compound, symmetry, theory, remark, formation enthalpy [eV/atom]
Ti2Ni7, Fmmm, r2SCAN+rVV10, -, -0.3
TiVS2, P312, MACE-MPA-0 (machine-learned potential), -, -1.1
Hf2ZrNbS8, No. 156, HSE06+D3(BJ), doubtful: it includes the strain energy of another functional's geometry, -1.7
TiCo6Al5, No. 65, r2SCAN+rVV10, -, -0.5
BaCa2InO4F, No. 140, r2SCAN meta-GGA, -, -2.9
MnGa2SbO8, No. 65, GGA-PBEsol, -, -1.6
HgSnBi2, No. 123, r2SCAN meta-GGA, -, 0.2
K5BiO5, C2/m, AM05, doubtful: it includes the strain energy of another functional's geometry, -1.3
YAg2Si2, I4/mmm, PET-OMAD-S (machine-learned potential), -, -0.5
Sc2CoIn, P4/mmm, DFT-LDA, doubtful, -0.5
Ti5Mg4, No. 139, MACE-MPA-0 (machine-learned potential), -, 0.2
BeCu2SnSe4, No. 40, GGA-PBEsol, doubtful: it relaxed to a cell whose proportions differ from the given one's by over 8%, -0.3
Li9NTe3, No. 221, GGA-PBEsol, -, -0.8
Na3PSe4, Pmn21, GGA-PBEsol, -, -0.7
TaNbSbO7F, No. 38, r2SCAN meta-GGA, -, -2.6
HgMg4SSe4, No. 160, r2SCAN meta-GGA, -, -1.2
Nb2Fe3Ni4, C2/m, GGA-PBEsol, -, -0.1
AsVO4, No. 88, GGA-PBEsol, -, -1.6
Cs2ScAgF6, No. 225, r2SCAN+rVV10, doubtful: it includes the strain energy of another functional's geometry, -3.3
Al5GaNP3As2, No. 6, PET-OMAD-S (machine-learned potential), -, -0.5
RhCo2Ni8, No. 12, MS-B86bl, doubtful: it includes the strain energy of another functional's geometry, 0.0
C8H5ClP4, P-1, DFT-LDA, doubtful: it includes the strain energy of another functional's geometry, 0.2
KCaTa2O6, No. 225, HSE06 hybrid DFT, doubtful: it includes the strain energy of another functional's geometry, -2.8
Cs3RhF6, No. 225, HSE06 hybrid DFT, -, -2.5